DFT results

Compound  Symmetry  Case  Functional  Near-Fermi-level density of states (DOS, window half-width ≈ 0.4 eV) [states/eV per atom]
tetragonal barium platinum silicide (BaPtSi3)  No. 107  neutral interstitial C atom (C_i), supercell size: 25 atoms  DFT (r2SCAN)  0.313
Ti5Ge3  P63/mcm  -  DFT-LDA  0.730
niobium sulfide (NbS2)  -  neutral vacant S site (VS) in a sheet, supercell size: 36 atoms  optB88-vdW  0.553
TiNbSi4  C2  -  DFT (PBEsol)  0.399